formula, system, theory, remark, ²H NMR quadrupolar coupling parameter C_Q [MHz], electric field gradient asymmetry parameter
amorphous In-Ga-O with In:Ga = 2:1, "H atom (neighbours In at 1.85 Å (which has 5 O), In at 1.92 Å (5 O); nearest O at 2.82 and 2.83 Å) at an O vacancy holding one H (charge -1; as H on metal; the missing O was bonded to 2 In and 1 Ga; nearest metals In at 1.9 Å, In at 2.0 Å, Ga at 2.8 Å, In at 3.4 Å and In at 3.4 Å)", HSE06 on r2SCAN geometries, "such values missed their lab check, which had only other elements; a learned potential made the glass; it may ionize in a larger cell; metals trap two of the electrons, and in HSE06 such forms are almost never as stable as charge +1; includes a lasting rearrangement of the glass", 0.069, 0.12
amorphous In-Zn-O with In:Zn = 1:2, "H atom (of a hydroxyl; nearest O at 1.005 and 1.61 Å; its O has In at 2.15 Å (which has 6 O), In at 2.16 Å (5 O)) at interstitial H (charge +1; as a hydroxyl; nearest metals Zn at 2.2 Å, In at 2.5 Å, In at 2.7 Å, Zn at 2.8 Å and Zn at 2.9 Å)", HSE06 on r2SCAN geometries, "such values missed their lab check, which had only other elements; a learned potential made the glass", 0.178, 0.15